RPBE ΔSCF on r²SCAN+rVV10 geometries gives a C atom (bonded to 2 C and S, and to Ru of the surface) of intact adsorbed PhSH on bare Ru(0001) (coverage 0.99 per nm²) (remark: not checked against measurements; at best metastable, as a reacted form is lower) a core-level C 1s binding-energy shift (relative to C bonded to 2 C and S in gaseous PhSH, after adding the adsorbate-free surface's work function) of -1.16 eV.